- OH-terminated amorphous SiO2 (4.1 OH nm⁻²), CF3COOH adsorbed, 1.45 nm² supercell: r2SCAN+rVV10 (remark: not checked against measurements; one patch of a glass that a learned potential made; the slab has a lower form) molecular adsorption energy (negative if bound) -1.03 eV
- bare Ru(0001), 1,3-dimethylimidazol-2-ylidene adsorbed, 1.01 nm² cell: optB88-vdW//r2SCAN+rVV10 (remark: not checked against measurements) molecular adsorption energy (negative if bound) -2.58 eV